First-principles data

Q: What does DFT (r2SCAN) give for B replacing Si adjacent to C replacing Si (B_Si–C_Si) in beta-Si3N4 (N↑ − N↓ equivalent to 1 μB at q = 0 and 0 μB at q = -1, higher-lying local minimum at q = 0) (remark: the pair isn't bound at some charges; such energies were too low in their lab check)?
A: The Eem^vert (e⁻ capture, initial q = 0) is 3.97 eV and the vertical optical ionization energy, hole to the valence band, initial charge state 0 is 1.02 eV.

Task: estimate the HISS result for Ge replacing Al adjacent to a vacant N site (Ge_Al–Va_N) in wurtzite AlN (space group P63mc) (overall spin moment 0 μB when the defect charge is -2, 1 μB when it is -3) (remark: such values missed their lab check).
Answer: Eem^vert (e⁻ capture, initial q = -2) 0.25 eV, vertical optical ionization energy, electron to the conduction band, initial charge state -3 2.28 eV, vertical luminescence energy for valence-band hole capture, initial defect charge -3 4.34 eV and vertical optical ionization energy, hole to the valence band, initial charge state -2 6.36 eV

Task: estimate the DFT (r2SCAN) result for N replacing O (N_O) in zircon (ZrSiO4) (N↑ − N↓ equivalent to 2 μB at q = +3 and 1 μB at q = +2, higher-lying local minimum at q = +2) (remark: one charge is never the lowest (negative U); the same atoms are lower as another defect; such energies were too low in their lab check).
Answer: Eem^vert (e⁻ capture, initial q = +3) 2.59 eV and vertical optical ionization energy, hole to the valence band, initial charge state +3 2.64 eV

Task: estimate the hybrid DFT (HSE06) result for Pt on a lattice site adjacent to interstitial C (Pt_Si–C_i) in diamond cubic Si (space group Fd-3m) (N↑ − N↓ equivalent to 0 μB at q = 0 and 1 μB at q = -1, higher-lying local minimum at q = -1) (remark: the same atoms are lower as another defect; the spin is unsure; such energies were too low in their lab check).
Answer: Eem^vert (e⁻ capture, initial q = 0) 0.33 eV, vertical optical ionization energy, electron to the conduction band, initial charge state -1 0.46 eV, vertical luminescence energy for valence-band hole capture, initial defect charge -1 0.69 eV and vertical optical ionization energy, hole to the valence band, initial charge state 0 0.81 eV

Q: What does hybrid DFT (HSE06) give for a vacancy of Ti in anatase TiO2 (space group I41/amd) (net spin 2 μB at charge 0 and 1 μB at charge -1, in a metastable form at charge 0) (remark: one charge is never the lowest (negative U); such energies were too low in their lab check)?
A: The Eem^vert (e⁻ capture, initial q = 0) is 0.40 eV.

Task: estimate the DD-r²SCAN result for Sb replacing Y (Sb_Y) in cubic Y2O3 (Y site type: 6 × O at mean 2.28 Å, spin polarization 0 μB at q = 0 and 1 μB at q = -1, metastable minimum used for q = -1) (remark: one charge is never the lowest (negative U); the host also self-traps holes; such values missed their lab check).
Answer: vertical luminescence energy for valence-band hole capture, initial defect charge -1 3.52 eV

Task: estimate the HISS result for B on the N site (B_N) in BN (space group F-43m) (overall spin moment 0 μB when the defect charge is +4, 1 μB when it is +3) (remark: one charge is never the lowest (negative U); an unsure charge correction; such values missed their lab check).
Answer: Eem^vert (e⁻ capture, initial q = +4) 3.64 eV and vertical optical ionization energy, hole to the valence band, initial charge state +4 3.01 eV

Q: What does HISS give for F replacing O (F_O) in A-type La2O3 (oxygen site having 6 lanthanum neighbours, mean distance 2.73 Å, excess of spin-up over spin-down worth 0 μB at charge +1 and 1 μB at charge 0) (remark: the host also self-traps holes; such values missed their lab check)?
A: The vertical luminescence energy for valence-band hole capture, initial defect charge 0 is 4.59 eV.

Task: estimate the hybrid DFT (HSE06) result for Ag on Si's site in 3C-SiC (space group F-43m) (net spin 2 μB at charge +1 and 3 μB at charge 0) (remark: such energies were too low in their lab check).
Answer: Eem^vert (e⁻ capture, initial q = +1) 1.63 eV, vertical optical ionization energy, electron to the conduction band, initial charge state 0 2.03 eV, vertical luminescence energy for valence-band hole capture, initial defect charge 0 0.20 eV and vertical optical ionization energy, hole to the valence band, initial charge state +1 0.59 eV

Q: What does DD-r²SCAN give for Ti on Al's site in rhombohedral LaAlO3 (space group R-3c) (net spin 0 μB at charge +1 and 1 μB at charge 0) (remark: such values missed their lab check)?
A: The Eem^vert (e⁻ capture, initial q = +1) is 0.77 eV, the vertical optical ionization energy, electron to the conduction band, initial charge state 0 is 2.93 eV, the vertical luminescence energy for valence-band hole capture, initial defect charge 0 is 3.31 eV and the vertical optical ionization energy, hole to the valence band, initial charge state +1 is 5.48 eV.

Task: estimate the hybrid DFT (HSE06) result for Al replacing Hf (Al_Hf) in ZrHfO4 (space group Pc) (overall spin moment 2 μB when the defect charge is +1, 1 μB when it is 0) (remark: the same atoms are lower as another defect; such energies were too low in their lab check).
Answer: Eem^vert (e⁻ capture, initial q = +1) 3.56 eV

Q: What does DFT (r2SCAN) give for Mg replacing In (Mg_In) in bixbyite In2O3 (indium site having 6 oxygen neighbours, mean distance 2.19 Å, excess of spin-up over spin-down worth 2 μB at charge +1 and 1 μB at charge 0) (remark: the same atoms are lower as another defect; one charge would lose its carrier to a band; such energies were too low in their lab check)?
A: The Eem^vert (e⁻ capture, initial q = +1) is 1.43 eV.

Task: estimate the DD-r²SCAN result for Mo replacing Ge (Mo_Ge) in rutile GeO2 (space group P42/mnm) (overall spin moment 1 μB when the defect charge is +1, 2 μB when it is 0) (remark: such values missed their lab check).
Answer: Eem^vert (e⁻ capture, initial q = +1) 1.25 eV, vertical optical ionization energy, electron to the conduction band, initial charge state 0 3.05 eV, vertical luminescence energy for valence-band hole capture, initial defect charge 0 1.95 eV and vertical optical ionization energy, hole to the valence band, initial charge state +1 3.74 eV

Q: What does DFT (r2SCAN) give for N replacing O (N_O) in MgO (space group Fm-3m) (overall spin moment 2 μB when the defect charge is +1, 1 μB when it is 0) (remark: such energies were too low in their lab check)?
A: The Eem^vert (e⁻ capture, initial q = +1) is 4.22 eV and the vertical optical ionization energy, hole to the valence band, initial charge state +1 is 1.47 eV.

Task: estimate the HISS result for C replacing Si adjacent to interstitial H (C_Si–H_i) in quartz (SiO2) (space group P3221) (N↑ − N↓ equivalent to 0 μB at q = +1 and 1 μB at q = 0, higher-lying local minimum at q = 0) (remark: one charge is never the lowest (negative U); such values missed their lab check).
Answer: Eem^vert (e⁻ capture, initial q = +1) 1.05 eV, vertical optical ionization energy, electron to the conduction band, initial charge state 0 6.07 eV, vertical luminescence energy for valence-band hole capture, initial defect charge 0 2.90 eV and vertical optical ionization energy, hole to the valence band, initial charge state +1 7.92 eV

Task: estimate the DFT (r2SCAN) result for N on O's site next to Ta on Hf's site in monoclinic HfO2 (space group P21/c) (on the O site with 4 Hf neighbours at a mean 2.20 Å, net spin 1 μB at charge -1 and 2 μB at charge -2) (remark: the pair isn't bound at some charges; one charge would lose its carrier to a band; the host also self-traps holes; such energies were too low in their lab check).
Answer: vertical luminescence energy for valence-band hole capture, initial defect charge -2 4.01 eV